{"formula": "Ti4Bi2Sb5As", "sg": "Amm2", "case": "+1.2% biaxial strain in the (010) plane", "xc": "r2SCAN meta-GGA", "d_max from Bi to its first coordination shell [Å]": 3.002, "perpendicular strain ε_⊥ along the (010) normal [%]": -0.733}
{"formula": "NiBi2", "sg": "C2/m", "case": "+0.8% strain applied along the [001] axis", "xc": "r2SCAN meta-GGA", "d_max from Bi to its first coordination shell [Å]": 2.957, "average strain perpendicular to the loading direction [%]": -0.203}
{"formula": "BiSb3STe5", "sg": "Pm", "case": "+2.4% strain applied along the [001] axis", "xc": "r²SCAN+D3(BJ)", "d_max from Bi to its first coordination shell [Å]": 3.148, "average strain perpendicular to the loading direction [%]": -0.422}
{"formula": "La3SbBiAs", "sg": "C2/c", "case": "at 1.5 GPa", "xc": "r2SCAN meta-GGA", "d_max from Bi to its first coordination shell [Å]": 3.323, "relative change in volume ΔV/V_0 [%]": -2.487}
{"formula": "Bi5SbWO12", "sg": "P1", "case": "+3% biaxial strain in the (010) plane", "xc": "r2SCAN meta-GGA", "remark": "doubtful: two programs disagree under PBEsol", "d_max from Bi to its first coordination shell [Å]": 3.061}
{"formula": "Rb2LiBi", "sg": "Cmcm", "case": "biaxially strained by -2% in the (001) plane", "xc": "HSE06 hybrid DFT", "d_max from Bi to its first coordination shell [Å]": 2.735, "perpendicular strain ε_⊥ along the (001) normal [%]": 1.596}
{"formula": "BiSbSeTe2", "sg": "P2/m", "case": "+0.75% strain applied along the [010] axis", "xc": "r²SCAN+D3(BJ)", "d_max from Bi to its first coordination shell [Å]": 3.062, "average strain perpendicular to the loading direction [%]": -0.239}
{"formula": "bismuthinite (Bi2S3)", "case": "-0.8% strain applied along the [001] axis", "xc": "r²SCAN+D3(BJ)", "d_max from Bi to its first coordination shell [Å]": 3.411, "average strain perpendicular to the loading direction [%]": 0.211}
{"formula": "In2BiSbSe4", "sg": "P2/m", "case": "biaxially strained by +1.6% in the (001) plane", "xc": "r2SCAN meta-GGA", "d_max from Bi to its first coordination shell [Å]": 2.995, "perpendicular strain ε_⊥ along the (001) normal [%]": -1.960}
{"formula": "CsBi2F7", "sg": "Cmmm", "case": "at 7.5 GPa", "xc": "r2SCAN meta-GGA", "d_max from Bi to its first coordination shell [Å]": 2.309, "relative change in volume ΔV/V_0 [%]": -10.73}
{"formula": "Ag3Cd2BiO6", "sg": "C2/m", "case": "biaxially strained by -3% in the (010) plane", "xc": "r2SCAN meta-GGA", "d_max from Bi to its first coordination shell [Å]": 2.116, "perpendicular strain ε_⊥ along the (010) normal [%]": 3.497}
{"formula": "CoAuBi3", "sg": "P2_1/m", "case": "biaxially strained by -1% in the (001) plane", "xc": "r2SCAN meta-GGA", "d_max from Bi to its first coordination shell [Å]": 2.990, "perpendicular strain ε_⊥ along the (001) normal [%]": 1.395}
{"formula": "InBiTa2O8", "sg": "P-1", "case": "biaxially strained by -0.8% in the (001) plane", "xc": "HSE06 hybrid DFT", "d_max from Bi to its first coordination shell [Å]": 2.830, "perpendicular strain ε_⊥ along the (001) normal [%]": 0.728}
{"formula": "Bi4O7", "sg": "P-1", "case": "-1.5% biaxial strain in the (100) plane", "xc": "r2SCAN meta-GGA", "d_max from Bi to its first coordination shell [Å]": 2.737, "perpendicular strain ε_⊥ along the (100) normal [%]": 1.012}
{"formula": "BiO2", "sg": "C2/c", "case": "-0.8% strain applied along the [100] axis", "xc": "r2SCAN meta-GGA", "d_max from Bi to its first coordination shell [Å]": 2.312, "average strain perpendicular to the loading direction [%]": 0.208}
{"formula": "BiInO3", "sg": "Pna2_1", "case": "biaxially strained by +1.5% in the (010) plane", "xc": "HSE06 hybrid DFT", "remark": "doubtful: two programs disagree under PBEsol", "d_max from Bi to its first coordination shell [Å]": 3.031}